DFT results

Calculations on CrCu7 in Fm-3m, no. 225 with DFT-PBEsol yield a density of states within about 0.4 eV of the Fermi level of 0.394 states/eV per atom, a spin polarisation near the Fermi level of 0.46 % and a largest spin moment on one atom of 3.234 μB.